Calculations on the (001) face of yttrium silicide Y3Si5 (Fdd2, #43) (terminated by 2 Si, with Si beneath and, on the other side, terminated by 2 Si, with 3 Y beneath) with r²SCAN yield an average surface energy of the two slab faces of 1.01 J m⁻² and an average isotropic surface stress (positive = tensile) of 1.4 N/m. With r²SCAN, we obtain for the (10-10) intermetallic ErAgPb surface (P-62m, #189) (Pb-terminated, with Er beneath and, on the other side, Ag-terminated, with ErAgPb beneath) an average surface energy of the two slab faces of 1.09 J m⁻² and an average isotropic surface stress (positive = tensile) of 0.7 N/m. With r²SCAN+rVV10, we obtain for the (0001) face of lanthanum yttrium scandium selenide LaY2ScSe6 (R3, #146) (Y-terminated, with 3 Se beneath and, on the other side, Sc-terminated, with 3 Se beneath) an average surface energy of the two slab faces of 0.40 J m⁻² and an average isotropic surface stress (positive = tensile) of 0.0 N/m. With r²SCAN, we obtain for the (001) surface of MgZnSi2As4 (I-4) (ending in half a plane of MgSi over 2 As) an average surface energy of the two slab faces of 0.98 J m⁻², an E_CBM − E_SS (lowest unoccupied surface state) of 0.52 eV and an average isotropic surface stress (positive = tensile) of 1.4 N/m. Calculations on the (111) full-Heusler Co2TiGe surface (Ti-terminated, with Co beneath and, on the other side, Co-terminated, with Ge beneath) with r²SCAN yield an average surface energy of the two slab faces of 2.54 J m⁻² and an average isotropic surface stress (positive = tensile) of 2.9 N/m. Calculations on the (10-10) face of yttrium nickel silicide YNi6Si4 (P-6m2, #187) (terminated by a half layer of Y, with 2 Ni beneath and, on the other side, terminated by a half layer of Y, with Ni beneath) with r²SCAN yield an average surface energy of the two slab faces of 2.11 J m⁻² and an average isotropic surface stress (positive = tensile) of 1.3 N/m. With r²SCAN, we obtain for the (100) intermetallic PrTi2Al20 surface (Fd-3m, #227) (terminated by a half layer of Al, with Al beneath and, on the other side, terminated by a half layer of Al, with 2 Al beneath) an average surface energy of the two slab faces of 1.29 J m⁻² and an average isotropic surface stress (positive = tensile) of 1.4 N/m. With r²SCAN, we obtain for the (011) intermetallic SrRhPt surface (Imma, #74) (Pt-terminated, with Sr beneath and, on the other side, Sr-terminated, with Rh2Pt beneath) an average surface energy of the two slab faces of 1.31 J m⁻² and an average isotropic surface stress (positive = tensile) of 2.5 N/m. Calculations on the (111) skutterudite PrFe4Sb12 surface (terminated by a half layer of Fe, with 3 Sb beneath) with r²SCAN yield an average surface energy of the two slab faces of 0.87 J m⁻² and an average isotropic surface stress (positive = tensile) of 0.4 N/m. Calculations on the (10-10) intermetallic Y3Mg3PdGa2 surface (P-62m, #189) (Ga-terminated, with Y beneath and, on the other side, Mg-terminated, with YMgPd beneath) with r²SCAN yield an average surface energy of the two slab faces of 1.28 J m⁻² and an average isotropic surface stress (positive = tensile) of 0.8 N/m. Calculations on the (001) intermetallic Ca3PdAg2 surface (P4/mmm, #123) (Ca-terminated, with Pd beneath and, on the other side, Ag-terminated, with Ca and Ag beneath) with r²SCAN yield an average surface energy of the two slab faces of 0.79 J m⁻² and an average isotropic surface stress (positive = tensile) of 0.3 N/m. With r²SCAN, we obtain for the (100) surface of TbNiGa (Pnma) (ending in half a plane of Tb over Tb and, on the other side, ending in half a plane of Tb over Ga) an average surface energy of the two slab faces of 1.48 J m⁻² and an average isotropic surface stress (positive = tensile) of 1.2 N/m.